Relaxed structures from a DFT study of these cases:
- bulk tetragonal (P4mm) BaTiO3; stress-free
- bulk fcc Pt; stress-free
- a shorted capacitor of tetragonal (P4mm) BaTiO3 (001) between Pt(001) electrodes; 17 cation planes thick, ending in BaO, fcc Pt strained to fit the film, abrupt single-domain model

They can include metastable forms, forms that only their symmetry keeps from distorting, and reference structures, such as a clean host or a free molecule. Many lattices were held, and may come from another functional. Learned potentials proposed many of the starting structures, and made any amorphous part.

A periodic stack of film and electrode (8 Ba, 1 Ca, 25 O, 10 Pt and 8 Ti atoms), relaxed in r2SCAN+rVV10 with its third lattice vector free:
52
Lattice="3.9652 0 0 0 3.9652 0 0 0 45.5777" pbc="T T T"
Ba 0 0 0.094
O 1.983 1.983 0.258
Ti 1.983 1.983 2.054
O 1.983 0 2.194
O 0 1.983 2.194
Ba 0 0 4.175
O 1.983 1.983 4.32
Ti 1.983 1.983 6.147
O 1.983 0 6.295
O 0 1.983 6.295
Ba 0 0 8.249
O 1.983 1.983 8.389
Ti 1.983 1.983 10.218
O 1.983 0 10.367
O 0 1.983 10.367
Ba 0 0 12.32
O 1.983 1.983 12.458
Ti 1.983 1.983 14.287
O 1.983 0 14.436
O 0 1.983 14.436
Ba 0 0 16.388
O 1.983 1.983 16.526
Ti 1.983 1.983 18.355
O 1.983 0 18.504
O 0 1.983 18.504
Ba 0 0 20.455
O 1.983 1.983 20.593
Ti 1.983 1.983 22.422
O 1.983 0 22.57
O 0 1.983 22.57
Ba 0 0 24.517
O 1.983 1.983 24.66
Ti 1.983 1.983 26.494
O 1.983 0 26.632
O 0 1.983 26.632
Ba 0 0 28.549
O 1.983 1.983 28.731
Ti 1.983 1.983 30.609
O 1.983 0 30.715
O 0 1.983 30.715
Ca 0 0 32.144
O 1.983 1.983 32.612
Pt 1.983 1.983 34.625
Pt 0 0 34.958
Pt 1.983 0 36.759
Pt 0 1.983 36.759
Pt 0 0 38.679
Pt 1.983 1.983 38.712
Pt 1.983 0 40.631
Pt 0 1.983 40.631
Pt 0 0 42.521
Pt 1.983 1.983 42.564

A periodic stack of film and electrode (8 Ba, 1 Ca, 25 O, 10 Pt and 8 Ti atoms), relaxed in r2SCAN+rVV10 with its third lattice vector free:
52
Lattice="3.9652 0 0 0 3.9652 0 0 0 45.6145" pbc="T T T"
Ca 0 0 0.458
O 1.983 0 1.887
O 0 1.983 1.887
Ti 1.983 1.983 1.995
O 1.983 1.983 3.87
Ba 0 0 4.055
O 1.983 0 5.972
O 0 1.983 5.972
Ti 1.983 1.983 6.114
O 1.983 1.983 7.947
Ba 0 0 8.094
O 1.983 0 10.044
O 0 1.983 10.044
Ti 1.983 1.983 10.196
O 1.983 1.983 12.025
Ba 0 0 12.164
O 1.983 0 14.117
O 0 1.983 14.117
Ti 1.983 1.983 14.269
O 1.983 1.983 16.097
Ba 0 0 16.236
O 1.983 0 18.188
O 0 1.983 18.188
Ti 1.983 1.983 18.339
O 1.983 1.983 20.168
Ba 0 0 20.309
O 1.983 0 22.265
O 0 1.983 22.265
Ti 1.983 1.983 22.416
O 1.983 1.983 24.245
Ba 0 0 24.386
O 1.983 0 26.345
O 0 1.983 26.345
Ti 1.983 1.983 26.496
O 1.983 1.983 28.321
Ba 0 0 28.468
O 1.983 0 30.448
O 0 1.983 30.448
Ti 1.983 1.983 30.592
O 1.983 1.983 32.386
Ba 0 0 32.554
Pt 0 0 35.706
Pt 1.983 1.983 35.66
Pt 1.983 0 37.595
Pt 0 1.983 37.595
Pt 0 0 39.543
Pt 1.983 1.983 39.508
Pt 1.983 0 41.46
Pt 0 1.983 41.46
Pt 0 0 43.258
Pt 1.983 1.983 43.591
O 1.983 1.983 45.604
